Simulation summary

Pb solute at the Σ5(210)[001] STGB in fcc Al, one solute atom per 0.89 nm²
functional: RPBE
remark: only its sign in r2SCAN was checked against measurements
Rice-Wang change in the work of separation per solute atom (negative if embrittling) (solute at its most stable site on either fracture surface): -1.08 eV

N occupying the oxygen site in a-InGaZnO4, at an O site originally bonded to Ga at 2.02 Å, In at 2.11 Å, In at 2.16 Å, In at 2.29 Å
functional: DD-PBE0
remark: a learned potential made the glass; not checked against measurements, and a related check on crystals missed; a single hole may be bound too weakly; one site in one model
transition level below conduction band (0/-1): 1.55 eV
transition level above valence band (0/-1): 2.05 eV